Compound; Space group; Theory; Remark; Enthalpy of formation [eV/atom]
ThTeF2; Pmmn; vdW-DF-cx; doubtful: it includes the strain energy of another functional's geometry; -3.0
intermetallic AgLaSn; P4/nmm; PBEsol; -; -0.6
KTlS; P3m1; r2SCAN; -; -0.9
intermetallic MgPtIn; I4mm; PBEsol; -; -0.5
potassium tantalum ruthenium oxide K2TaRuO6; Fm-3m; MACE-MPA-0 (machine-learned potential); -; -2.1
intermetallic Mg4Al; Immm; HSE06; -; 0.0
barium gold phosphide BaAu2P4; Fddd; MACE-MPA-0 (machine-learned potential); -; -0.5
silver indium tin oxide AgInSnO4; I-4; HSE06; -; -1.1
Ir2Ni4In2BC; I4/mmm; SOGGA11; -; -0.1
copper iron antimonide CuFeSb; P4/nmm; PBEsol; -; 0.0
lutetium aluminum gallium nitride Lu2Al2GaN5; R-3m; r2SCAN; -; -1.3
niobium titanium tungsten silicide NbTiWSi6; P2; optB88-vdW; doubtful: it includes the strain energy of another functional's geometry; -0.3